When one NO molecule in amorphous SiBCN containing 8 atomic percent hydrogen (modeled as Si28B24N54C8H10) (site of lowest insertion energy in one supercell, nearest atom of the unperturbed glass 2.62 Å from its center, tightest contact O–H 2.24 Å) is calculated with r2SCAN on r2SCAN+rVV10 geometries (remark: not checked against measurements; the glass is a bond-switching model; the search can miss sites where the gas takes an electron or reacts; for the intact gas, which may also react with the glass; a structure isn't fully relaxed; another electronic state may be lower), the incorporation energy relative to the isolated gas species (negative if bound) is -0.19 eV.